Calculated properties

gas-phase dissociation Sc(NHMe)3 → Sc(NHMe)2 + NHMe by CCSD(T)//ωB97X-D3(BJ) (remark: not checked against measurements) => ΔE_diss(0 K) 4.09 eV
gaseous S(NEt2)2, name: bis(diethylamido)sulfur by binary-encounter-Bethe (BEB) theory on G0W0 levels//ωB97X-D3(BJ) (remark: not checked against measurements) => total electron ionization cross section at 70 eV 32.9 Å², total electron ionization cross section at 100 eV 31.8 Å², total electron ionization cross section at 200 eV 24.9 Å², total electron ionization cross section at 500 eV 14.4 Å², total electron ionization cross section at 1000 eV 8.71 Å²
amorphous Ga-Zn-O with Ga:Zn = 5:1, Zn atom (bonded to 4 O; 3.89 Å from the defect) at an O vacancy (charge 0; the missing O was bonded to 3 Ga; nearest metals Ga at 1.5 Å, Ga at 1.5 Å, Ga at 2.4 Å, Ga at 2.9 Å and Ga at 3.3 Å) by LAK on r2SCAN geometries (remark: such values missed their lab check; a learned potential made the glass) => ⁶⁷Zn quadrupole coupling constant (C_Q) 17.4 MHz
Ti atom inserted into amorphous AlN, net charge +1, mean of the cells by HSE06 on r2SCAN geometries (remark: not checked against measurements; a learned potential made the glass; charge or spin leaves the guest in some cells; an electronic state is unsure; a lower path may be missing) => barrier to diffuse 10 Å from its lowest-energy site 3.69 eV